{"compound": "TaNi3", "space_group": "Pm-3m", "method": "rev-vdW-DF2", "lowest optical phonon at the zone centre (negative if imaginary) [cm⁻¹]": 137.2}
{"compound": "K₂HOCl", "space_group": "P2₁/m, no. 11", "system": "+2% uniaxial strain along [001]", "method": "r2SCAN meta-GGA", "lowest optical phonon at the zone centre (negative if imaginary) [cm⁻¹]": 56.84, "mean electronic relative permittivity": 2.269, "long-wavelength refractive index (mean over directions)": 1.506}
{"compound": "Zr₃Mn₃Co₃SiGe₂", "space_group": "Imm2, no. 44", "method": "r2SCAN-L", "remark": "doubtful: it includes the strain energy of another functional's geometry", "energy of mixing from ZrMnCoGe and ZrMnCoSi in the F-43m structure [meV/atom]": 0.121}
{"compound": "AgPd₂Sn", "space_group": "P4mm, no. 99", "method": "PET-OMat-S (machine-learned potential)", "remark": "doubtful: the cell is unstable against strain in DFT", "elastic constant C11 [GPa]": 98.66, "elastic constant C12 [GPa]": 111.2, "elastic constant C13 [GPa]": 86.55, "elastic constant C33 [GPa]": 192.4, "elastic constant C44 [GPa]": 22.96}